{"compound": "reorganized amorphous Si₃N₄ network with fluorine and NH present", "system": "one impact of a neutral 50 eV Ar atom, normal incidence, impact parameters 0.33 Å to H (1.0 Å deep) and 0.78 Å to N (1.8 Å deep), slab at 0 K, depth measured from the topmost host atom, positive inward", "method": "r²SCAN molecular dynamics", "remark": "one trajectory, not a mean; a learned potential made the glass", "potential energy gain after 0.8 fs [eV]": -0.03, "potential energy gain after 5 fs [eV]": 0.07, "potential energy gain after 9.2 fs [eV]": 1.13, "potential energy gain after 13.5 fs [eV]": 6.39, "potential energy gain after 16.9 fs [eV]": 11.43, "potential energy gain after 18.4 fs [eV]": 13.50}
{"compound": "a-SiO₂ with 2.1 OSiMe3 nm⁻² and 2.1 OH nm⁻²", "system": "recoil ejection of Si(CH3)3 from the surface, single trajectory, recoil energy 11.59 eV, whole Si(CH₃)₃ group kicked along the outward surface normal, 1 Si–O bond to the surface, group's Si atom 2.09 Å below the topmost atom, 1.45 nm² cell, 0 K", "method": "r²SCAN molecular dynamics", "remark": "a learned potential made the glass", "potential energy gain after 104.8 fs [eV]": 8.12, "potential energy gain after 133.3 fs [eV]": 8.82}
{"compound": "initially bare cubic TaN(100), then modified (added Cl: 5.2 per nm²)", "system": "recoil ejection of Cl from the surface, 0.77 nm² slab at 0 K, outermost Cl with 1 bond to substrate Ta, launched at 4.47 eV along the outward normal, single run", "method": "r²SCAN molecular dynamics", "potential energy gain after 10.61 fs [eV]": 0.84, "potential energy gain after 23.85 fs [eV]": 2.04, "potential energy gain after 40.07 fs [eV]": 2.86, "potential energy gain after 59.72 fs [eV]": 3.35, "potential energy gain after 82.17 fs [eV]": 3.49}
{"compound": "clean GaAs(110) surface after addition of 5.9 Cl/nm²", "system": "recoil ejection of GaCl from the surface, simulated at 0 K in a 1.35 nm² cell, one trajectory: GaCl (2 Ga-As and 1 Ga-Cl bonds to the surface, Ga 1.95 Å below the highest atom) kicked as a whole along the outward normal with 4.296 eV", "method": "r²SCAN molecular dynamics", "potential energy gain after 21.09 fs [eV]": 0.69, "potential energy gain after 42.07 fs [eV]": 1.74, "potential energy gain after 66.58 fs [eV]": 2.59, "potential energy gain after 102.31 fs [eV]": 3.03, "potential energy gain after 151.43 fs [eV]": 3.26, "potential energy gain after 205.01 fs [eV]": 3.30}
{"compound": "initially clean Al(111) surface with O at a coverage of 3.6 × 10¹⁴ cm⁻²", "system": "recoil ejection of AlO from the surface, AlO with its shared ligands kicked outward normal to the surface, its Al bonded to 6 surface Al and 1 surface O atoms, its O atoms making 2 bonds to surface Al, Al 0.61 Å under the uppermost atom, 0.83 nm², 0 K, one run at 12.33 eV recoil", "method": "r²SCAN molecular dynamics", "potential energy gain after 7.28 fs [eV]": 0.86, "potential energy gain after 14.6 fs [eV]": 2.09, "potential energy gain after 22.01 fs [eV]": 3.38, "potential energy gain after 31.16 fs [eV]": 4.82, "potential energy gain after 40.97 fs [eV]": 5.72, "potential energy gain after 51.33 fs [eV]": 6.38}
{"compound": "Si0.5Ge0.5(100)-(2×1), with one Cl on each dimer atom", "system": "one impact of a neutral 50 eV Ar atom, incident along the normal, aimed at a point 0.1 Å from the highest atom, which is Cl, on a line that passes 0.10 Å from Cl 2.0 Å above the top and 0.75 Å from Ge at the top, slab at 0 K, depths below the host's highest atom, negative above it", "method": "r²SCAN molecular dynamics", "remark": "one trajectory, not a mean", "potential energy gain after 603 fs [eV]": 19.86}
{"compound": "restructured form of amorphous Al₂O₃ with F", "system": "recoil ejection of Al from the surface, kick along the outward normal to Al, 3 Al-O and 1 Al-F bonds to the surface, 2.74 Å below the highest atom, 1.11 nm² cell at 0 K, one trajectory at 20.64 eV recoil", "method": "r²SCAN molecular dynamics", "remark": "a learned potential made the glass", "potential energy gain after 40.81 fs [eV]": 13.63, "potential energy gain after 48.31 fs [eV]": 13.97, "potential energy gain after 57.94 fs [eV]": 14.96, "potential energy gain after 68.18 fs [eV]": 15.32}
{"compound": "clean (0001)-oriented ruthenium surface", "system": "one impact of a neutral 75 eV Ar atom, normal incidence, aimed 0.1 Å from the topmost Ru atom, impact parameters 0.10 Å to top-layer Ru and 1.48 Å to Ru lying 2.0 Å below the top, slab temperature 0 K, depth measured from the topmost host atom (negative above it)", "method": "r²SCAN molecular dynamics", "remark": "one trajectory, not a mean", "potential energy gain after 552.4 fs [eV]": 16.26}
{"compound": "initially clean Cu(111) surface with S at a coverage of 18.2 × 10¹⁴ cm⁻²", "system": "recoil ejection of S from the surface, 5.235 eV primary knock-on atom S in the topmost position, 3 S–Cu bonds to the slab, directed along the normal toward vacuum, 0.66 nm² cell, 0 K, one simulation", "method": "r²SCAN molecular dynamics", "potential energy gain after 9.6 fs [eV]": 1.00, "potential energy gain after 21.47 fs [eV]": 2.59, "potential energy gain after 37.21 fs [eV]": 3.54, "potential energy gain after 54.62 fs [eV]": 4.01, "potential energy gain after 84.21 fs [eV]": 4.41, "potential energy gain after 122.43 fs [eV]": 4.74}
{"compound": "pristine Ge(100) in the p(2×2) buckled-dimer reconstruction after an uptake of 1.6 F atoms nm⁻²", "system": "recoil ejection of F from the surface, 1.28 nm² slab at 0 K, outermost F with 1 bond to substrate Ge, launched at 5.173 eV along the outward normal, single run", "method": "r²SCAN molecular dynamics", "potential energy gain after 7.8 fs [eV]": 1.32, "potential energy gain after 17.3 fs [eV]": 2.68, "potential energy gain after 27.1 fs [eV]": 3.39, "potential energy gain after 41.23 fs [eV]": 3.87, "potential energy gain after 57.56 fs [eV]": 4.15}
{"compound": "clean (111)-oriented iridium surface", "system": "recoil ejection of Ir from the surface, recoil atom: outermost Ir, Ir–Ir bonds to surface: 9, direction: outward normal, recoil energy: 9.783 eV, cell area: 0.76 nm², temperature: 0 K, trajectories: 1", "method": "r²SCAN molecular dynamics", "potential energy gain after 16.89 fs [eV]": 0.94, "potential energy gain after 35.63 fs [eV]": 2.35, "potential energy gain after 52.81 fs [eV]": 3.54, "potential energy gain after 76.56 fs [eV]": 5.38, "potential energy gain after 106.38 fs [eV]": 7.09, "potential energy gain after 142.19 fs [eV]": 8.19}
{"compound": "initially clean Mo(100) surface with N at a coverage of 7.6 × 10¹⁴ cm⁻²", "system": "recoil ejection of Mo from the surface, kick along the outward normal to Mo, 9 Mo-Mo and 4 Mo-N bonds to the surface, 0.35 Å below the highest atom, 0.79 nm² cell at 0 K, one trajectory at 7.991 eV recoil", "method": "r²SCAN molecular dynamics", "potential energy gain after 14.45 fs [eV]": 1.00, "potential energy gain after 26.89 fs [eV]": 2.10, "potential energy gain after 43.38 fs [eV]": 3.72, "potential energy gain after 63.03 fs [eV]": 5.01, "potential energy gain after 88.29 fs [eV]": 5.55, "potential energy gain after 119.17 fs [eV]": 6.10}